| crystal | symmetry | functional | result |
|---|---|---|---|
| rubidium manganese bromide | P63/mmc | r²SCAN+U+rVV10 | effective mass of conduction electrons within the a–b plane 2.4 m_e; electron effective mass along the c axis 16 m_e |
| Sc3SbO7 | C2221 | r2SCAN | electron effective mass along the c axis 1.2 m_e; electron effective mass along a 1.4 m_e; me* along b 34 m_e |
| C16H13Cl | P-1 | r²SCAN+rVV10 | electron m* at 18° relative to [110] 2.1 m_e; me* at 24° from the ab-plane normal 4.9 m_e; electron m* at 30° relative to [101] 11 m_e |
| Ag2PdF4 | I4/mmm | r2SCAN | effective mass of conduction electrons within the a–b plane 0.76 m_e; electron effective mass along the c axis 1.1 m_e |